Computed values

We ran r2SCAN on orthorhombic Ni₈SiP₂ in Immm and found that its G is 78 GPa and its elastic modulus is 208 GPa.

When La2(CN2)3 in C2/c is calculated with r2SCAN, the G is 34 GPa and the elastic modulus is 89 GPa.

When hexagonal Hf₅Ge₃ in P6₃/mcm is calculated with r2SCAN, the G is 83 GPa and the elastic modulus is 208 GPa.

When monoclinic Hf₂Ti₃BN₄ in C2/m is calculated with r2SCAN, the G is 182 GPa and the elastic modulus is 441 GPa.